We ran DFT (r2SCAN) on Ba5Rh2Ag (space group I4/mcm) and found that its n(Ba 5p) per atom summed over filled states is 6.0, its occupied Ba 5p band centre relative to EF is -14.05 eV, its n(Rh 4d) per atom summed over filled states is 9.0, its occupied Rh 4d band centre relative to EF is -1.66 eV, its n(Ag 4d) per atom summed over filled states is 9.9 and its occupied Ag 4d band centre relative to EF is -4.75 eV.
We ran DFT (r2SCAN) on La2ZnGa (space group P4/mmm) and found that its Bader partial charge averaged over La sites is 1.18 e, its Bader partial charge averaged over Zn sites is -1.06 e and its Bader partial charge averaged over Ga sites is -1.29 e.
We ran DFT (r2SCAN) on SrPt2B (space group P6222) and found that its ratio of absorption cross-section to particle volume for a small sphere suspended in water at wavelengths of 400 to 700 nm is 19 μm²/μm³ and its ratio of absorption cross-section to particle volume for a small sphere suspended in water at wavelengths of 700 to 1350 nm is 5.8 μm²/μm³.
When Ca4BiNSe (space group Cmcm) is calculated with r²SCAN shifted to the HSE06 gap + SOC, the static refractive index n(0) is 2.68, the ε∞ is 7.16, the refractive index n (λ = 589 nm) is 3.09, the birefringence in the long-wavelength limit is 0.092, the optical anisotropy Δn (589 nm) is 0.129 and the E_onset (direct absorption, α = 1/μm) is 1.60 eV.
When Ag6(TeO6)(O2) (space group R-3) is calculated with DFT (r2SCAN), the n(O 2p) per atom summed over filled states is 4.8 and the occupied O 2p band center relative to the valence band maximum is -4.31 eV.
We ran DFT (r2SCAN) on VPd2Cu2 (space group C2/m) and found that its smallest copper–copper separation d_min is 2.58 Å and its V–Pd nearest-neighbor distance is 2.59 Å.
We ran DFT (r2SCAN) on K4Tl3ScO8 (space group R-3m) and found that its average Bader volume per K atom is 17.7 Å3, its average Bader volume per Tl atom is 16.3 Å3, its average Bader volume per Sc atom is 8.8 Å3 and its average Bader volume per O atom is 14.4 Å3.
When Y2PdPt9 (space group P4/mmm) is calculated with DFT (r2SCAN), the ratio of absorption cross-section to particle volume for a small sphere suspended in water at wavelengths of 400 to 700 nm is 13 μm²/μm³ and the ratio of absorption cross-section to particle volume for a small sphere suspended in water at wavelengths of 700 to 1350 nm is 4.4 μm²/μm³.
When Y2Sc4Sn3O2 (space group I4/mmm) is calculated with DFT (r2SCAN), the Sc–O nearest-neighbor distance is 2.21 Å, the Y–O nearest-neighbor distance is 2.42 Å, the Sc–Sn nearest-neighbor distance is 2.95 Å and the Y–Sn nearest-neighbor distance is 3.13 Å.
We ran DFT (r2SCAN) on Y3RhIr2In2Ge (space group Amm2) and found that its ratio of absorption cross-section to particle volume for a small sphere suspended in water at wavelengths of 400 to 700 nm is 15 μm²/μm³ and its ratio of absorption cross-section to particle volume for a small sphere suspended in water at wavelengths of 700 to 1350 nm is 6.5 μm²/μm³.
We ran DFT (r2SCAN) on Y3RuB7 (space group Cmcm) and found that its formation energy per atom is -0.69 eV atom⁻¹.
When Cs2LiRuI6 (space group P-3m1) is calculated with hybrid DFT (HSE06), the max. abs. magnetic moment per Ru atom (within atomic spheres) is 0.88 Bohr magnetons.
When NbCo4Ni (space group F-43m) is calculated with DFT (r2SCAN), the magnetization is 1.01 T and the DOS spin polarization at EF is -53 %.
When Ca4Ag2Au (space group R-3m) is calculated with DFT (r2SCAN), the resistivity–mean free path product along the worst axis is 20.6 ×10⁻¹⁶ Ω m².
When MnAl2WO8 (space group Cmmm) is calculated with r²SCAN+U, the me*[001] is 0.55 m₀, the effective electron mass in the a direction is 0.88 m₀ and the electron effective mass along b is 4.0 m₀.
When CsIn2NpBr6 (space group R3) is calculated with r²SCAN+U, the opposite-spin valence band edge below the VBM is 0.21 eV and the opposite-spin CBM relative to the overall CBM is 0.58 eV.
We ran DFT (r2SCAN) on La3CoIn3Sn2 (space group P-62m) and found that its unscreened plasma frequency is 1.96 eV, its Fermi velocity vF (rms) is 3.53 ×10⁵ m/s, its ρ0 × λ is 48.2 ×10⁻¹⁶ Ω m², its minimum plasma frequency is 1.94 eV, its largest intraband plasma frequency is 1.99 eV and its best-axis ρλ is 47.4 ×10⁻¹⁶ Ω m².
When MgHfNi2Bi2 (space group I-42d) is calculated with DFT (r2SCAN), the calculated band gap is 0.19 eV.
When NaBa2Cu3O6 (space group Fmmm) is calculated with DFT (r2SCAN), the modulus of elasticity in shear is 33.3 GPa, the E is 87.8 GPa, the Poisson's ratio ν is 0.32, the mass density is 5.63 g cm⁻³, the hydrostatic bulk modulus is 81.0 GPa and the universal anisotropy factor AU is 0.48.
When Rb4Cl3F (space group Cmmm) is calculated with r²SCAN+rVV10, the mh* along c is 2.1 m₀.
We ran r²SCAN shifted to the HSE06 gap on Be4H7Br (space group Pmn21) and found that its static refractive index n(0) is 1.74, its ε∞ is 3.04, its refractive index n (λ = 589 nm) is 1.77, its birefringence in the long-wavelength limit is 0.030, its optical anisotropy Δn (589 nm) is 0.032 and its Vd is 39.
When ZnTeO4 (space group C2/c) is calculated with hybrid DFT (HSE06), the calculated band gap is 3.46 eV.
We ran DFT (r2SCAN) on BeAlF5 (space group C2/c) and found that its valence-band separation Ev1 − Ev2 is 0.09 eV.
We ran DFT (r2SCAN) on Cr4Rh4Ir5 (space group I4/m) and found that its n(Cr 3d) per atom summed over filled states is 4.9, its occupied Cr 3d band centre relative to EF is -2.21 eV, its n(Rh 4d) per atom summed over filled states is 8.2, its occupied Rh 4d band centre relative to EF is -2.98 eV, its n(Ir 5d) per atom summed over filled states is 7.9 and its occupied Ir 5d band centre relative to EF is -3.62 eV.